DFT results

| Crystal | Symmetry | Theory | Remark | Result |
|---|---|---|---|---|
| lithium vanadium chloride LiV3Cl8 | R-3m, rhombohedral | r2SCAN meta-GGA | - | mean V spin magnetic moment including the spin polarization it induces 2.67 μB |
| CaCo2NSb | Cmcm, orthorhombic | r2SCAN meta-GGA | With all its spins parallel, the crystal lies 41 meV per spin above this order in r2SCAN, which is far less than in the model. So its spins don't follow the model, and none of these values can be relied on | mean Co spin magnetic moment including the spin polarization it induces 1.07 μB |
| cobaltaustinite (AsCaCoHO5) | - | r2SCAN+U | - | mean Co spin magnetic moment including the spin polarization it induces 3 μB |
| LiMoO11P2W | Cm, monoclinic | r2SCAN+U | - | mean Mo spin magnetic moment including the spin polarization it induces 1 μB |
| TaMoO4 | I41md | r2SCAN+U | - | mean Mo spin magnetic moment including the spin polarization it induces 1 μB |
| strontium molybdenum oxide SrMoO3 | P4/mmm, tetragonal | r2SCAN meta-GGA | - | mean Mo spin magnetic moment including the spin polarization it induces 1.51 μB |
| cesium rubidium manganese bromide Cs3RbMn2Br9 | P-3m1, trigonal | r2SCAN meta-GGA | - | mean Mn spin magnetic moment including the spin polarization it induces 4.49 μB |
| FeH2LiO6P2 | I-42d, tetragonal | r2SCAN+U | - | mean Fe spin magnetic moment including the spin polarization it induces 5 μB |
| intermetallic Hf4Fe2Al5 | P2/m, monoclinic | r2SCAN meta-GGA | - | mean Fe spin magnetic moment including the spin polarization it induces 0.82 μB |
| intermetallic ZrMnGa | Imma, orthorhombic | r2SCAN meta-GGA | - | mean Mn spin magnetic moment including the spin polarization it induces 2.5 μB |
| sodium ruthenium bromide NaRuBr6 | P42/m, tetragonal | r2SCAN+rVV10 | - | mean Ru spin magnetic moment including the spin polarization it induces 3 μB |
| CaGeIrO6 | P-31c, trigonal | r2SCAN meta-GGA | - | mean Ir spin magnetic moment including the spin polarization it induces 2.76 μB |
| FeLuO6Te | P-31c, trigonal | r2SCAN+U | - | mean Fe spin magnetic moment including the spin polarization it induces 5 μB |
| Ag2Mn(BO3)2 | R-3 | r2SCAN+U | - | mean Mn spin magnetic moment including the spin polarization it induces 3 μB |
| intermetallic La3FeAg | C2/m, monoclinic | r2SCAN meta-GGA | - | mean Fe spin magnetic moment including the spin polarization it induces 2.31 μB |
| YCo2In5 | Immm | r2SCAN meta-GGA | - | mean Co spin magnetic moment including the spin polarization it induces 1.15 μB |
| Li4NiO6Sb | C2, monoclinic | r2SCAN+U | - | mean Ni spin magnetic moment including the spin polarization it induces 1 μB |
| Sc2Mn3Ni | P63/mmc | r2SCAN meta-GGA | - | mean Mn spin magnetic moment including the spin polarization it induces 2.76 μB |
| magnesium cobalt silicide Mg2Co2Si | P4/mbm, tetragonal | r2SCAN meta-GGA | With all its spins parallel, the crystal lies 15 meV per spin above this order in r2SCAN, which is far more than in the model. So its spins don't follow the model, and none of these values can be relied on | mean Co spin magnetic moment including the spin polarization it induces 0.97 μB |
| rubidium europium bismuth antimonide Rb2Eu2BiSb | P4mm, tetragonal | r2SCAN+U | - | mean Eu spin magnetic moment including the spin polarization it induces 6.96 μB |
| AsNiO6Sb | P-31c, trigonal | r2SCAN+U | - | mean Ni spin magnetic moment including the spin polarization it induces 2 μB |
| strontium cobalt rhodium oxide Sr2CoRhO5 | Cmc21, orthorhombic | r2SCAN meta-GGA | - | mean Co spin magnetic moment including the spin polarization it induces 3.83 μB |
| iron indium titanium oxide FeIn2TiO6 | P1, triclinic | r2SCAN+U | Some of its fitted couplings may be false, so none of these values can be relied on | mean Fe spin magnetic moment including the spin polarization it induces 4 μB |
| Pr3OsO7 | Cmcm | r2SCAN meta-GGA | - | mean Os spin magnetic moment including the spin polarization it induces 2.8 μB |